* NaAgZr2F11 (C2/m, monoclinic): r2SCAN enthalpy of formation -3.36 eV per atom
* AgGe2SbTe4 (R-3m, rhombohedral): r2SCAN enthalpy of formation -0.04 eV per atom
* titanium dioxide (C2/m, monoclinic): r2SCAN enthalpy of formation -3.27 eV per atom; vs expt.: TiO2 (rutile, P42/mnm): formation enthalpy = -945 kJ/mol (298.15 K)
* Ca2InTaO6 (P21/c): HSE06 enthalpy of formation -2.78 eV per atom
* NaMn2SbTe (P3m1, trigonal): r²SCAN+rVV10 enthalpy of formation -0.51 eV per atom
* K2Au2Sn (Fdd2, orthorhombic): r2SCAN enthalpy of formation -0.41 eV per atom
* cubic perovskite BaFeO3: r²SCAN+U enthalpy of formation -2.16 eV per atom
* ScNiB4 (Cmmm): PBE enthalpy of formation -0.56 eV per atom
* CaZn5 (P6/mmm, hexagonal): r2SCAN enthalpy of formation -0.27 eV per atom; vs expt.: formation enthalpy = -33 kcal/mol (hexagonal, 298 K)
* lithium vanadium pyrophosphate (P21, monoclinic): r²SCAN+U enthalpy of formation -2.59 eV per atom
* LiNiPd2 (Cmmm, orthorhombic): r2SCAN enthalpy of formation -0.21 eV per atom
* K2CuCrF6 (Fm-3m, cubic): r2SCAN enthalpy of formation -2.75 eV per atom